DD-PBE0 on HSE06 geometries gives a pair made of carbon on the oxygen site and fluorine on the oxygen site in monoclinic hafnium dioxide (charge +2, spin 1/2, on the O site with 3 Hf at a mean 2.08 Å and the O site with 3 Hf at a mean 2.08 Å, about C1 symmetry, nucleus: Hf with 7 O at 2.03 to 2.23 Å, 3.14 Å from the atom with the most spin) (remark: the isotropic part lacks core polarization) an isotropic ¹⁷⁷Hf hyperfine coupling a of 28.5 MHz and an axial ¹⁷⁷Hf hyperfine coupling b (A∥ = a + 2b) of 2.01 MHz.